Simulation summary

Q: What does rMS-RPBEl give for D019 MoIr₃?
A: The D(E) averaged from about 0.2 eV below to about 0.2 eV above EF is 0.558 states/eV per atom.

Q: What does rVV10 give for NbF₂Cl₂ [P2/c, No. 13] (at p = 4.5 GPa)?
A: The lowest zone-center optical phonon frequency (negative if imaginary) is 69.81 cm^-1.